First-principles data

amorphous tin indium gallium oxide (Sn0.62In0.21Ga0.17O1.81) / r2SCAN+rVV10 (remark: a learned potential made the glass) / mass density ρm 6.524 g cm⁻³ / E-modulus 136.108 GPa / average coordination number of the cations 5.676 / average bond length 2.064 Å / ΔE_form -1.802 eV/atom
amorphous hafnium-silicon-oxygen (16.7 at.% Hf, 16.7 at.% Si and 66.7 at.% O), Cl_O center / hybrid DFT (HSE06) (remark: this method missed its lab check; a learned potential made the glass) / SD of vertical charge transition level from E_VBM across defect sites (q: 0 → +1) 0.64 eV
amorphous Zn0.3Sn0.28In0.24Ga0.18Ox / r2SCAN+rVV10 (remark: a learned potential made the glass) / electronic contribution to the dielectric constant 4.25 / zero-frequency dielectric constant 16.4
amorphous Si0.5Ba0.25P0.25Ox / r2SCAN+rVV10 (remark: a learned potential made the glass) / dens. 3.30 g cm⁻³